Q: What does HSE give for a vacancy of O next to a vacancy of Zn in wurtzite ZnO in P63mc (charge +2, spin 1, about Cs symmetry, nucleus: Zn with 4 O at 1.94 to 2.01 Å, 2.01 Å from the atom with the most spin, mean of 2 alike, the higher in isotropic coupling's size of 2 such) (remark: the isotropic part lacks core polarization)?
A: The isotropic ⁶⁷Zn hyperfine coupling a is -9.78 MHz and the axial ⁶⁷Zn hyperfine coupling b (A∥ = a + 2b) is 1.21 MHz.

Task: estimate the r2SCAN with semicore states result for an In atom (bonded to 5 O at 2.07 to 2.41 Å) in In-Ga-Zn oxide (amorphous, 3:1:2 metal atomic ratio) (defect-free, quenched sample 4) (remark: such values missed their lab check, which had only other elements; a learned potential made the glass; the sign means little, as η is near 1).
Answer: quadrupole coupling C_Q of ¹¹⁵In 306 MHz